First-principles data

- Tl$_{16}$La$_{16}$PdTi$_{15}$O$_{64}$ in P4mm: r²SCAN+U+rVV10 mean atomic volume 15 Å³/atom
- In18WN20 in Pmn21: DFT-r2SCAN mean atomic volume 16 Å³/atom
- rubidium copper iodide RbCu$_{2}$I$_{3}$ in Pnma: r²SCAN+rVV10 mean atomic volume 33 Å³/atom
- wurtz-stannite Li$_{2}$CdSiS$_{4}$: DFT-r2SCAN mean atomic volume 21 Å³/atom
- LaMgIn in P-62m: DFT-r2SCAN mean atomic volume 29 Å³/atom
- KErSi$_{2}$O$_{6}$ in C2/c: DFT-r2SCAN mean atomic volume 13 Å³/atom
- barium lead uranium oxide Ba$_{2}$PbUO$_{6}$ in P2$_{1}$/c: DFT-r2SCAN mean atomic volume 18 Å³/atom
- CaRh2P in Cmcm: DFT-r2SCAN mean atomic volume 17 Å³/atom